Simulation summary

r2SCAN+rVV10 predicts that the 7-cation-layer α-Al2O3(0001) slab (corundum, R-3c) in vacuum (indexed on a 4.8 × 4.8 × 13.0 Å cell, 2×2 cell, bare, doped with 2 Ca for Al and 1 O vacancy per 78 Å² cell, dopants in the middle layers) (remark: not checked against measurements; includes a lasting rearrangement of the host) has a solution energy (taking up rock-salt CaO and giving off corundum) of 2.303 eV per Ca and a magnitude of the change on doping in the vacuum-level step of 0.42 eV.